DFT results

1. PtLi₂(213̄0) surface (P6/mmm): GGA-PBE work function φ 3.24 eV
2. InAuSr(112) surface (Pnma): r²SCAN+rVV10 work function φ 3.40 eV